Calculated properties

K₂InTe₂ (No. 36)
functional: r2SCAN+rVV10
ratio of absorption cross-section to particle volume for a small sphere suspended in water at wavelengths of 400 to 700 nm: 10 μm²/μm³
ratio of absorption cross-section to particle volume for a small sphere suspended in water at wavelengths of 700 to 1350 nm: 10 μm²/μm³

CaY₂Zn₆ (No. 191)
functional: r2SCAN meta-GGA
ratio of absorption cross-section to particle volume for a small sphere suspended in water at wavelengths of 400 to 700 nm: 34 μm²/μm³
ratio of absorption cross-section to particle volume for a small sphere suspended in water at wavelengths of 700 to 1350 nm: 4.7 μm²/μm³

Pt₂RhAl (No. 69)
functional: r2SCAN meta-GGA
ratio of absorption cross-section to particle volume for a small sphere suspended in water at wavelengths of 400 to 700 nm: 11 μm²/μm³
ratio of absorption cross-section to particle volume for a small sphere suspended in water at wavelengths of 700 to 1350 nm: 4.2 μm²/μm³

Ca3Tl2Pb (Cmmm)
functional: r2SCAN meta-GGA
ratio of absorption cross-section to particle volume for a small sphere suspended in water at wavelengths of 400 to 700 nm: 33 μm²/μm³
ratio of absorption cross-section to particle volume for a small sphere suspended in water at wavelengths of 700 to 1350 nm: 3.2 μm²/μm³

Y4NiPd3 (Pm)
functional: r2SCAN meta-GGA
ratio of absorption cross-section to particle volume for a small sphere suspended in water at wavelengths of 400 to 700 nm: 21 μm²/μm³
ratio of absorption cross-section to particle volume for a small sphere suspended in water at wavelengths of 700 to 1350 nm: 6.2 μm²/μm³

Ca2Ni2GaC (Immm)
functional: r2SCAN meta-GGA
ratio of absorption cross-section to particle volume for a small sphere suspended in water at wavelengths of 400 to 700 nm: 20 μm²/μm³
ratio of absorption cross-section to particle volume for a small sphere suspended in water at wavelengths of 700 to 1350 nm: 8.0 μm²/μm³

Sc₂Mg₂Ag₃Zn (No. 115)
functional: r2SCAN meta-GGA
ratio of absorption cross-section to particle volume for a small sphere suspended in water at wavelengths of 400 to 700 nm: 28 μm²/μm³
ratio of absorption cross-section to particle volume for a small sphere suspended in water at wavelengths of 700 to 1350 nm: 5.6 μm²/μm³

Mg₅Ag₂In₂ (No. 64)
functional: r2SCAN meta-GGA
ratio of absorption cross-section to particle volume for a small sphere suspended in water at wavelengths of 400 to 700 nm: 7.6 μm²/μm³
ratio of absorption cross-section to particle volume for a small sphere suspended in water at wavelengths of 700 to 1350 nm: 1.8 μm²/μm³

ordered Mg₁.₅Zn₀.₅Cu (No. 123)
functional: r2SCAN meta-GGA
ratio of absorption cross-section to particle volume for a small sphere suspended in water at wavelengths of 400 to 700 nm: 8.1 μm²/μm³
ratio of absorption cross-section to particle volume for a small sphere suspended in water at wavelengths of 700 to 1350 nm: 2.2 μm²/μm³

Y₂NbRh₅Ga₂ (No. 127)
functional: r2SCAN meta-GGA
ratio of absorption cross-section to particle volume for a small sphere suspended in water at wavelengths of 400 to 700 nm: 14 μm²/μm³
ratio of absorption cross-section to particle volume for a small sphere suspended in water at wavelengths of 700 to 1350 nm: 4.8 μm²/μm³

Ti₂Mn₃Ga (No. 194)
functional: r2SCAN meta-GGA
ratio of absorption cross-section to particle volume for a small sphere suspended in water at wavelengths of 400 to 700 nm: 13 μm²/μm³
ratio of absorption cross-section to particle volume for a small sphere suspended in water at wavelengths of 700 to 1350 nm: 4.0 μm²/μm³

Nb₄CoGa (No. 124)
functional: r2SCAN meta-GGA
ratio of absorption cross-section to particle volume for a small sphere suspended in water at wavelengths of 400 to 700 nm: 11 μm²/μm³
ratio of absorption cross-section to particle volume for a small sphere suspended in water at wavelengths of 700 to 1350 nm: 3.7 μm²/μm³

Rh₂AuZn₃ (No. 65)
functional: r2SCAN meta-GGA
ratio of absorption cross-section to particle volume for a small sphere suspended in water at wavelengths of 400 to 700 nm: 18 μm²/μm³
ratio of absorption cross-section to particle volume for a small sphere suspended in water at wavelengths of 700 to 1350 nm: 5.2 μm²/μm³

Ti5Mo (P-1)
functional: r2SCAN meta-GGA
ratio of absorption cross-section to particle volume for a small sphere suspended in water at wavelengths of 400 to 700 nm: 12 μm²/μm³
ratio of absorption cross-section to particle volume for a small sphere suspended in water at wavelengths of 700 to 1350 nm: 4.1 μm²/μm³

ordered TiGa₁.₅Al₁.₅ (No. 47)
functional: r2SCAN meta-GGA
ratio of absorption cross-section to particle volume for a small sphere suspended in water at wavelengths of 400 to 700 nm: 12 μm²/μm³
ratio of absorption cross-section to particle volume for a small sphere suspended in water at wavelengths of 700 to 1350 nm: 7.4 μm²/μm³

Sr2NiSi3 (Fmmm)
functional: r2SCAN meta-GGA
ratio of absorption cross-section to particle volume for a small sphere suspended in water at wavelengths of 400 to 700 nm: 16 μm²/μm³
ratio of absorption cross-section to particle volume for a small sphere suspended in water at wavelengths of 700 to 1350 nm: 7.5 μm²/μm³

La2RhIrGe2 (Pmc21)
functional: r2SCAN meta-GGA
ratio of absorption cross-section to particle volume for a small sphere suspended in water at wavelengths of 400 to 700 nm: 16 μm²/μm³
ratio of absorption cross-section to particle volume for a small sphere suspended in water at wavelengths of 700 to 1350 nm: 6.8 μm²/μm³

ZrRhSn (No. 190)
functional: r2SCAN meta-GGA
ratio of absorption cross-section to particle volume for a small sphere suspended in water at wavelengths of 400 to 700 nm: 10 μm²/μm³
ratio of absorption cross-section to particle volume for a small sphere suspended in water at wavelengths of 700 to 1350 nm: 3.3 μm²/μm³

Ti₅Ga₂C₃ (No. 166)
functional: r2SCAN meta-GGA
ratio of absorption cross-section to particle volume for a small sphere suspended in water at wavelengths of 400 to 700 nm: 13 μm²/μm³
ratio of absorption cross-section to particle volume for a small sphere suspended in water at wavelengths of 700 to 1350 nm: 5.4 μm²/μm³

La2Ni4AgSi3 (P-4m2)
functional: r2SCAN meta-GGA
ratio of absorption cross-section to particle volume for a small sphere suspended in water at wavelengths of 400 to 700 nm: 20 μm²/μm³
ratio of absorption cross-section to particle volume for a small sphere suspended in water at wavelengths of 700 to 1350 nm: 7.3 μm²/μm³

SrIn5 (P6/mmm)
functional: r2SCAN meta-GGA
ratio of absorption cross-section to particle volume for a small sphere suspended in water at wavelengths of 400 to 700 nm: 8.7 μm²/μm³
ratio of absorption cross-section to particle volume for a small sphere suspended in water at wavelengths of 700 to 1350 nm: 2.1 μm²/μm³

Bi₃AsSe₂ (No. 15)
functional: r2SCAN+rVV10
ratio of absorption cross-section to particle volume for a small sphere suspended in water at wavelengths of 400 to 700 nm: 7.7 μm²/μm³
ratio of absorption cross-section to particle volume for a small sphere suspended in water at wavelengths of 700 to 1350 nm: 3.6 μm²/μm³

Hf₂NiPdCu₂Ga₂ (No. 115)
functional: r2SCAN meta-GGA
ratio of absorption cross-section to particle volume for a small sphere suspended in water at wavelengths of 400 to 700 nm: 14 μm²/μm³
ratio of absorption cross-section to particle volume for a small sphere suspended in water at wavelengths of 700 to 1350 nm: 5.1 μm²/μm³

HfRh₅Zn₄ (No. 123)
functional: r2SCAN meta-GGA
ratio of absorption cross-section to particle volume for a small sphere suspended in water at wavelengths of 400 to 700 nm: 17 μm²/μm³
ratio of absorption cross-section to particle volume for a small sphere suspended in water at wavelengths of 700 to 1350 nm: 6.7 μm²/μm³